Computed values

Compound & Space group & Functional & Result \\
\hline
gallium bismuthide (GaBi) & P63/mmc, No. 194 & PBE & volumetric mass density 8.570 g/cm³; mean nearest-neighbor separation 3.013 Å; cell parameter a 4.050 Å; c lattice constant 7.605 Å; closest interatomic contact involving bismuth 3.013 Å \\
TiZr & Pmmn & PBEsol & volumetric mass density 5.874 g/cm³; mean nearest-neighbor separation 2.984 Å; cell parameter a 3.051 Å; b-axis length 4.878 Å; c lattice constant 5.285 Å; average of the 12 shortest interatomic distances from the Zr site 3.038 Å \\